In$_{2}$Ga$_{3}$P$_{2}$Sb$_{3}$ (No. 8) by DFT-PBEsol (remark: without LO-TO splitting) => highest zone-center phonon 341 cm-1
TaV3B4 (Cm) by RPA@r²SCAN => formation energy -0.82 eV/atom
HfPt$_{6}$Ga (No. 123), V$_{Hf}^{0}$, simulation box of 32 atoms by DFT-r2SCAN => mean outward shift of the defect site's first shell of neighbours -0.022 Å, largest shift of a host atom 0.061 Å
Al$_{8}$C$_{3}$N$_{4}$ (No. 166), Se$_{C}$ (4-fold site), 1/12 substitution by optB86b-vdW => density of states within about 0.4 eV of the Fermi level 0.056 states/eV per atom
Hf$_{2}$AgAuCu$_{8}$ (No. 115) by GAM => density of states within about 0.4 eV of the Fermi level 0.410 states/eV per atom
Au$_{5}$Cu$_{3}$ (No. 123), Ag$_{Cu}$ (site 1 of 2), 16.7% Ag substitution by DFT-HSE06 => density of states within about 0.4 eV of the Fermi level 0.234 states/eV per atom
La$_{4}$SbSe$_{2}$S (1 1 0) surface (No. 74), 15.2 Å thick layer by DFT (LDA) (remark: doubtful: it includes the strain energy of another functional's geometry) => surface energy 0.64 J/m2
YPd$_{6}$Cu$_{6}$ (No. 12) by r²SCAN+SOC => density of states within about 0.4 eV of the Fermi level 0.311 states/eV per atom
CuCrSnSe$_{4}$ (No. 74) by DFT-r2SCAN => density of states within about 0.4 eV of the Fermi level 0.176 states/eV per atom, spin polarisation near the Fermi level 13.92 %, largest spin moment on one atom 3.128 μB
RbMg$_{4}$Sb$_{3}$ (No. 166), V$_{Sb}^{0}$ (8-fold site), simulation box of 32 atoms by DFT-PBEsol (remark: doubtful) => net spin moment of the cell 1 μB
Fe3CoPtNi (Amm2) by GAM => density of states within about 0.4 eV of the Fermi level 0.883 states/eV per atom, spin polarisation near the Fermi level -69.30 %, largest spin moment on one atom 2.938 μB
MoPtNi$_{2}$ (No. 139) by PET-OMat-S (machine-learned potential) => shear modulus (Hill average) 88.92 GPa, Young's modulus (Hill average) 237.1 GPa, elastic constant C11 330.1 GPa, elastic constant C12 206.4 GPa, elastic constant C13 193.7 GPa, elastic constant C33 288.8 GPa
LaTiO$_{3}$ (0 0 1) surface (No. 12), 11.7 Å thick layer by DFT-HSE06 => ionization potential 2.72 eV
BaBi$_{3}$ (No. 221) by PET-OMat-S (machine-learned potential) => formation energy -0.41 eV/atom
Ti5MnPt6 (Immm), (001) surface, 11.8 Å film by r²SCAN+rVV10 (remark: doubtful) => calculated band gap 0.00 eV
Y$_{3}$IrNi$_{2}$Al$_{3}$ (No. 189) by DFT-PBEsol => lowest optical phonon at the zone centre (negative if imaginary) 92.04 cm⁻¹
NbSi4C5 (P3m1), Bi substituting for Nb, 1 in 7 by GAM (remark: doubtful: it includes the strain energy of another functional's geometry) => substitution energy 2.86 eV
ordered Si$_{0.5}$Ge$_{0.5}$ (0 0 1) surface (No. 91), d$_{slab}$ = 6.9 Å, hydrogen termination by DFT-HSE06 => electron affinity 3.24 eV
ScAsO$_{4}$ (No. 14) by LAK => volume 10.6 Å³/atom
Zr4InTe8 (R-3m), neutral Te vacancy (3-fold site), 26-atom cell, from the pure elements by PET-OMAD-S (machine-learned potential) => formation energy 2.77 eV
AlVO4 (C2/m), (001) surface, 12.1 Å film by PET-MAD-S 1.6 (machine-learned potential) => surface energy 0.56 J/m2
thortveitite (Sc2Si2O7) (C2/m), Fe substituting for Sc, 1 in 8 by PBEsol+DMFT => largest lasting moment of a d shell in the paramagnet 4.752 μB, largest instantaneous moment of a d shell 4.775 μB
NiCuAl$_{2}$ (1 1 0) surface (No. 225), 6.2 Å thick layer by DFT-PBEsol (remark: doubtful) => density of states within about 0.2 eV of the Fermi level 0.442 states/eV per atom
In$_{2}$SbSe (1 1 0) surface (No. 123), 8.9 Å thick layer by DFT-r2SCAN (remark: doubtful) => work function 4.29 eV
CrRh7 (Fm-3m), neutral O interstitial, 32-atom cell, Rh-rich by DFT-PBEsol => formation energy 0.86 eV
LaIn$_{3}$Bi$_{2}$ (No. 15) by PET-OMat-S (machine-learned potential) => volume 29.9 Å³/atom
Cd2ZnTe3 (P1), As substituting for Te (site 6 of 6), 1 in 12 by DFT-HSE06 (remark: doubtful: it includes the strain energy of another functional's geometry) => substitution energy 1.81 eV
monoclinic HfO$_{2}$ (No. 14), Cd$_{Hf}$, 12.5% Cd substitution by DFT (LDA) => net spin moment of the cell 2 μB, largest spin moment on one atom 0.330 μB
Mg$_{5}$In$_{2}$Sn$_{2}$ (0 0 1) surface (No. 12), 18.5 Å thick layer by r²SCAN+SOC => work function 3.72 eV
Fe$_{3}$Al (No. 139) by DFT-HSE06 (remark: doubtful: the run may have ended in a false, metastable or unconverged electronic or spin state) => density of states within about 0.2 eV of the Fermi level 0.428 states/eV per atom, spin polarisation near the Fermi level -43.55 %
Sc2Pt2Ga, (100) film, about 8 Å thick (on the ordered crystal's own axes), with Al for the outermost Ga by HSE12s+SOC => calculated band gap 0.00 eV
In$_{2}$Ga$_{3}$Al$_{3}$N$_{8}$ (No. 8), Al$_{Ga}^{0}$ (site 2 of 3), 32-atom supercell, elemental reference states by DFT-PBEsol => formation energy -1.72 eV